First-principles data

formula; system; functional; remark; surface density of contacts between the film's Hf and the electrode's La [per nm²]; shortest Hf(film)–La(electrode) distance [Å]; average Hf(film)–La(electrode) contact distance [Å]
shorted ferroelectric capacitor of (001)-oriented HfO₂ (space group Pca2_1) with LaO-terminated LaNiO₃(001) electrodes; 8 cation planes thick, cubic perovskite LaNiO3 strained to fit the film, abrupt single-domain model, polarization counted from cubic fluorite, at the interface that the polarization points toward; r²SCAN+rVV10; "not checked against measurements; the electrode is strained by up to 6.6%; an electrode reconstructed"; 30.6; 3.60; 3.66